compound & symmetry & system & theory & remark & result \\
\hline
AlN(10$\bar{1}$0) passivated with NH$_{2}$ on Al and H on N, one on each top-layer atom & - & reaction N-AlMe(OiPr)* + H → N-AlMe* + iPrOH (ligand's removal by a hydrogen atom; following N-H* + AlMe2(OiPr) → N-AlMe(OiPr)* + CH4; the grafted Al is bonded to one N and one NH2 of the surface), 0.93 nm² simulation cell & HSE06-D3(BJ)//r2SCAN+rVV10 & not checked against measurements & binding energy before reaction (negative if bound) -0.14 eV; net reaction energy including product desorption, from separated reactants to separated products 0.67 eV; E$_{rxn}$ with the gaseous product still adsorbed, relative to the separated reactants 0.49 eV; desorption energy of the gaseous product 0.18 eV \\
Zn$_{5}$Rb$_{2}$Sb$_{4}$ & Cmcm & relaxed using the r2SCAN functional, b the shortest axis and c the longest & r2SCAN+SOC + Boltzmann transport with a constant mean free path & the same calculation in r2SCAN missed its lab check; without dispersion, so weakly bound layers or chains may lie too far apart; its Fermi surface is small, so slight doping could change this greatly; it has a gap, or nearly one, in some functional, so may be no metal; a component's sign depends on the scattering that is assumed; so anisotropic that a polycrystal's value can lie far from the mean & normal Hall coefficient at 295 K (low field along a, negative for n-type conduction) -38.1 ×10⁻¹⁰ m³/C; initial slope dρ_H/dB of the ordinary Hall resistivity for B ∥ b at 295 K (negative if electron-like) -201 ×10⁻¹⁰ m³/C; normal Hall coefficient at 295 K in a weak magnetic field parallel to c (negative for n-type conduction) 155 ×10⁻¹⁰ m³/C; direction-averaged ordinary low-field Hall coefficient R$_{H}$ at 295 K (negative for electrons) -28.2 ×10⁻¹⁰ m³/C \\
amorphous indium zinc oxide with an atomic In:Zn ratio of 1:2 & - & O atom (bonded to 2 In and 1 Zn at 1.90 to 2.17 Å), defect-free, melt-quenched sample 2 & r2SCAN with semicore states & such values missed their lab check; a learned potential made the glass & C_Q(¹⁷O) 4.50 MHz \\
the gas-phase reaction NbF5 → NbF4 + F & - & - & PBE0-D3(BJ) & not checked against measurements & reaction enthalpy at 298 K 503.9 kJ mol⁻¹; entropy change on reaction at a temperature of 298 K and a pressure of 1 bar 151 J/(mol K) \\
(031) TB in monoclinic HfO$_{2}$ & - & - & HSE06 & from thin grains and few k-points, so it can be tenths of an eV off & calculated forbidden gap 5.08 eV; highest filled level measured from the bulk valence band maximum 0.20 eV; lowest empty level relative to the bottom of the bulk conduction band -0.42 eV \\
isolated neutral Br–Kr atom pair & - & lowest electronic state identified & scalar-relativistic r2SCAN & - & highest occupied orbital eigenvalue ε$_{H}$ at 0.3 Å -4.06 eV; highest occupied orbital eigenvalue ε$_{H}$ at 0.35 Å -3.92 eV; highest occupied orbital eigenvalue ε$_{H}$ at 0.4 Å -2.98 eV; highest occupied orbital eigenvalue ε$_{H}$ at 0.45 Å -3.40 eV; highest occupied orbital eigenvalue ε$_{H}$ at 0.5 Å -4.20 eV; highest occupied orbital eigenvalue ε$_{H}$ at 0.6 Å -3.44 eV \\
InGaZnO$_{4}$ quenched into the amorphous state at 270 K ps⁻¹ & - & O atom (bonded to 3 In and 1 Ga at 1.87 to 2.38 Å), defect-free, melt-quenched sample 7 & r²SCAN & such values missed their lab check; a learned potential made the glass & C_Q(¹⁷O) 2.89 MHz; quadrupolar asymmetry parameter η$_{Q}$ 0.29 \\
ruthenium atom replacing molybdenum in a free-standing 2H-MoTe$_{2}$ monolayer & - & - & HSE06 & such values missed their lab check & (-1/0) acceptor level above the valence band 1.16 eV; (-1/0) acceptor level below the conduction band 0.41 eV; charge-state transition energy E(0/-1) on the absolute vacuum scale -4.06 eV \\